Simulation summary

## NbFeSb (space group F-43m), elements: Fe and Nb
r2SCAN results
energy cost of the most favourable interchange of one iron atom and one niobium atom: 4.01 eV